crystal, symmetry, system, theory, remark, result
In2AuNi, "P-3m1, trigonal", "(10-10) slab, film 3.6 angstroms in thickness", DFT (r2SCAN), -, density of states within about 0.2 eV of the Fermi energy 0.536 states/eV per atom
Y5RuCu4, P4/mmm, -, hybrid DFT (HSE06), -, density of states within about 0.2 eV of the Fermi energy 0.510 states/eV per atom
La2CaSe4, "P2/m, monoclinic", "Bi substitutional on Ca (Bi_Ca), 1 of 4 replaced", BLYP, doubtful: it includes the strain energy of another functional's geometry, substitution energy 5.11 eV
TiZrBa2O6, "Fm-3m, cubic", "Nb substitutional on Zr (Nb_Zr), 1 of 4 replaced", HISS, doubtful, total magnetization of the cell 0.500 Bohr magnetons; highest spin magnetic moment among all atomic sites 0.097 Bohr magnetons